With ωB97X-V, we obtain for the entrance-channel complex of the protolysis ReCl5(g) + HN(CH3)2(g) → Re(N(CH3)2)Cl4(g) + HCl(g) (triplet) a Hirshfeld charge of the first reactant fragment of -0.25 e and a net spin population on the first reactant fragment of 1.99.

With PBEsol on r2SCAN geometries, we obtain for an additional magnesium atom in the amorphous Ga2O3 matrix (charge +2, Fermi level at mid-gap, mean over cells' lowest sites) (remark: not checked against measurements; a learned potential made the glass) a formation energy in the Mg-rich limit (bulk Mg reference) of -4.84 eV and a solution energy relative to a free Mg atom of -6.55 eV.

Calculations on the aluminum–aluminum complex (Al_Sn–Al_Sn) in cassiterite (tin dioxide) (charge -1, spin 1/2, about Cs symmetry, nucleus: O with 1 Al at 1.97 Å and 2 Sn at 2.07 to 2.08 Å, 2.79 Å from the atom with the most spin, mean of 2 alike) with HSE06 yield a ¹⁷O A-tensor eigenvalue of smallest magnitude of -0.03 MHz, an oxygen-17 hyperfine interaction tensor eigenvalue with the middle absolute value of -0.11 MHz, a principal component of A(¹⁷O) with the largest absolute value of -12.4 MHz and a core contribution to the ¹⁷O Fermi contact term of 3.23 MHz.

With RPBE//rev-vdW-DF2, we obtain for the reaction Si3H8* → SiH3SiH2SiH2* + H* on Si-terminated Mo3Si(110) precovered with 3.0 CO per nm² (1.35 nm² cell) an Ea,rev (from separately adsorbed products) of 0.19 eV, an apparent activation barrier, referenced to the gas-phase reactant of -0.66 eV and a transition-state energy relative to that on the clean surface, both referenced to the gas phase of 0.12 eV.

Calculations on the reaction SiCl3* + H* → SiCl2* + HCl(g) (elimination from an adsorbed fragment; the group's Cl leaves with the other site's H, and its Si atom bonds to that site) at the two atoms of one dimer (Ge-SiCl3 and Ge-H) on otherwise H-terminated Ge(001)-(2×1) (2.56 nm² cell) with RPBE//r2SCAN+rVV10 (remark: not checked against measurements) yield an Ea of 2.25 eV and an Eb,rev referenced to the adsorbed products of 0.57 eV.

Calculations on the reaction AlH(CH3)2* → Al(CH3)2* + H* on Al-terminated Al3Ti(110) precovered with 10.0 Cl per nm² (1.4 nm² cell) with rev-vdW-DF2 (remark: this method missed its lab check on clean surfaces' barriers; the layer has a lower arrangement that the search missed; the barrier may be far too high, as the path may not begin at the reactant's lowest pose; the saddle has no imaginary mode on a rigid slab; the surface itself rearranges; may include a further rebuilding of the surface; it binds differently on the clean surface) yield a transition-state energy relative to that on the clean surface, both referenced to the gas phase of 0.14 eV.

Calculations on the reaction In* + THF(g) → In(THF)* at a top In atom (originally bonded to 3 O and 3 F) on F-covered bixbyite In2O3(111) with 3.4 F atoms per nm² (1.78 nm² cell) with r2SCAN+rVV10 (remark: not checked against measurements; a state may be metastable) yield a ΔE_rxn for the ligand-uptake step of -0.73 eV.

With RPBE, we obtain for NiSi2(111)/α-quartz SiO2(0001) coincidence interface with Si and O terminations respectively, Sb on a Si site (one solute atom per 0.88 nm², matched at 7:4 surface cells, rotated by 19.1°, SiO2 strained by 2.4% and 2.4%) (remark: not checked against measurements; an idealized interface, with no sites tried inside the SiO2; the partner has distorted) an E_seg at the most stable segregation site, relative to a substitutional site in bulk NiSi2 (negative if bound) of -1.96 eV.

With ωB97M-V/SMD//B3LYP-D4, we obtain for aqueous-phase Hf–O bond scission in the HfO2 cluster model Hf(OH)3-OHf(OH)3 by HO2⁻ without O–O cleavage in the anion (3 further explicit waters, etchant at 1 mol/L, a path on which the metal first binds the new group) (remark: this method missed its lab check; the change with temperature is unreliable; the metal has fewer neighbors than in many solids, so may react far more easily than its film; the metal may hold too few waters; ωB97M-V's barriers on metals are below measured ones; forms with a further bridge, which can be much lower, were left out) a maximum Gibbs energy rise from the reactants or any minimum to a later transition state at 80 °C of 47.6 kJ mol⁻¹ and a log10 of the Eyring rate constant per bond (s⁻¹) at 80 °C and 1 M etchant of 5.8.

Calculations on a Ga atom (neighbours O at 1.84, 1.87, 1.88 and 1.88 Å; nearest metal Zn at 2.87 Å; 2.49 Å from the defect) at interstitial H (charge +1; as a hydroxyl; nearest metals Zn at 2.3 Å, Zn at 2.4 Å, Ga at 2.5 Å, Zn at 2.8 Å and Zn at 3.0 Å) in a-Ga-Zn-O (cation ratio Ga:Zn = 1:2) with HSE06 ΔSCF on r2SCAN geometries (remark: not checked against measurements; a learned potential made the glass; without the cell's charged background, about 0.2 eV higher per unit of positive charge) yield a Ga 2p core-level binding energy shift relative to the Ga average in the defect-free film of 0.38 eV.

Calculations on a Cl atom (bonded to Si; 1.9 Å above the adsorbate-free surface's top heavy atom) of intact adsorbed SiCl4 on pristine monoclinic ZrO2(-111) (coverage 0.75 per nm²) with r2SCAN on r2SCAN+rVV10 geometries (remark: at best metastable, as a reacted form is lower) yield a Bader charge on Cl in the ground state of -0.75 e, a Bader charge of Cl with the core hole (hole charge included) of 0.00 e and a Bader electron gain ΔN of the adsorbate in response to core ionization (overestimates the transferred charge) of 0.14.

Calculations on the gas-phase protolysis TaH3Cp2 + CH3SH → TaH3(CH3S)Cp + CpH with transition-state theory with Eckart tunneling on r2SCAN-D4//ωB97X-D3(BJ) (remark: the same calculation in ωB97M-V missed its lab check on rates; part of the path wasn't followed, so the barrier may be higher) yield a decadic logarithm of the reaction rate constant in cm³ per molecule per second at 100 °C in the high-pressure limit of -34.5, a decadic logarithm of the reaction rate constant in cm³ per molecule per second at 200 °C in the high-pressure limit of -30.2, a decadic logarithm of the reaction rate constant in cm³ per molecule per second at 300 °C in the high-pressure limit of -27.3 and a decadic logarithm of the reaction rate constant in cm³ per molecule per second at 400 °C in the high-pressure limit of -25.3.